Calculated properties

hydroxylated h-La$_2$O$_3$(0001) with 10.0 OH nm⁻², O atom (in HO2; bonded to H and O, and to La of the surface; donating an H bond to O) of the adsorbed product of the step OH* + H2O2 → OOH* + H2O, adsorbate coverage of 0.83 per nm²; PBEsol ΔSCF on r2SCAN+rVV10 geometries (remark: not checked against measurements; one of several forms of this termination; the surface is metastable, as it has a lower form; the product may have lower forms; a little less sure, as it converged slowly); BE(O 1s) − BE(O 1s of O bonded to H and O in gaseous H$_2$O$_2$): -4.45 eV
amorphous In-Ga oxide (In:Ga = 3:1), nearest metal to an H on metal at an O vacancy holding one H (charge +1); HSE06 ΔSCF on r2SCAN geometries (remark: not checked against measurements; a learned potential made the glass; without the cell's charged background, about 0.2 eV higher per unit of positive charge; some sites include a lasting rearrangement of the glass); average In 3d chemical shift at 14 indium sites from the mean indium binding energy in the defect-free film: 0.13 eV; lowest In 3d binding energy shift among 14 In sites with respect to the In average in the defect-free film: -0.16 eV; ΔBE(In 3d) relative to the In mean in the defect-free film (max of 14 In sites): 0.39 eV; In 3d core-level binding energy shift relative to the In average in the defect-free film, averaged over the 3 sites bonded to 4 O and 1 H: 0.23 eV; In 3d core-level binding energy shift relative to the In average in the defect-free film, averaged over the 10 sites bonded to 5 O and 1 H: 0.08 eV